ωB97M-V/SMD//B3LYP-D4 gives the intermediate in the aqueous cleavage of the Si-N bond of Si(CH3)2(NH2)-NHSiH3 (a cluster model of SiCN) by HO2⁻ (keeping its O-O bond) (3 further explicit waters, etchant at 1 mol/L, associative path; at this point: adduct) a Wiberg bond index (WBI) for the Si-N bond to the departing group of 0.56, an intrinsic atomic orbital partial charge on the central silicon atom of 1.55 e, an IAO partial charge of the leaving nitrogen atom of -1.16 e and a Wiberg bond order of the new Si–O bond of 0.37.

ωB97M-V/SMD//B3LYP-D4 gives the first intermediate in the aqueous cleavage of the Si-N bond of Si(NH2)F2-N(SiH3)2 (a cluster model of silicon nitride) by OH⁻ with N(CH3)4⁺ (3 further explicit waters, etchant at 1 mol/L, its parts already together, associative path; at this point: adduct) a Wiberg bond index (WBI) for the Si-N bond to the departing group of 0.69, an intrinsic atomic orbital partial charge on the central silicon atom of 1.85 e, an IAO partial charge of the leaving nitrogen atom of -1.32 e and a Wiberg bond order of the new Si–O bond of 0.67.

ωB97M-V/SMD//B3LYP-D4 predicts that the intermediate in the aqueous cleavage of the Si-N bond of Si(CH3)(NH2)2-NHSiH3 (a cluster model of SiCN) by OH⁻ with N(CH3)4⁺ (3 further explicit waters, etchant at 1 mol/L, its parts already together, associative path; at this point: adduct) has a Wiberg bond index (WBI) for the Si-N bond to the departing group of 0.73, an intrinsic atomic orbital partial charge on the central silicon atom of 1.64 e, an IAO partial charge of the leaving nitrogen atom of -1.16 e and a Wiberg bond order of the new Si–O bond of 0.45.

ωB97M-V/SMD//B3LYP-D4 predicts that the second intermediate formed during Si–N scission of the Si3N4 model cluster Si(NH$_{2}$)F$_{2}$-NHSiH$_{3}$ by H$_{2}$PO$_{4}$⁻ in water (3 further explicit waters, etchant at 1 mol/L, associative path; at this point: adduct) has a Wiberg bond index (WBI) for the Si-N bond to the departing group of 0.68, an intrinsic atomic orbital partial charge on the central silicon atom of 1.85 e and an IAO partial charge of the leaving nitrogen atom of -1.20 e.

ωB97M-V/SMD//B3LYP-D4 gives the first transition state in the aqueous cleavage of the Si-N bond of Si(OH)$_{3}$-NHSiH$_{3}$ (a cluster model of silicon nitride) by acid hydrolysis with H$_{3}$O⁺ (6 further explicit waters, etchant at 1 mol/L, associative path; at this point: Si-O forms) a Wiberg bond index (WBI) for the Si-N bond to the departing group of 0.49, an intrinsic atomic orbital partial charge on the central silicon atom of 1.88 e, an IAO partial charge of the leaving nitrogen atom of -0.95 e and a Wiberg bond index of the forming Si–O bond of 0.24.

ωB97M-V/SMD//B3LYP-D4 gives the second transition state in the aqueous cleavage of the Si-N bond of Si(OH)2F-NHSiH3 (a cluster model of silicon nitride) by H2PO4⁻ (3 further explicit waters, etchant at 1 mol/L, associative path; at this point: H transfer) a Wiberg bond index (WBI) for the Si-N bond to the departing group of 0.60, an intrinsic atomic orbital partial charge on the central silicon atom of 1.88 e and an IAO partial charge of the leaving nitrogen atom of -1.09 e.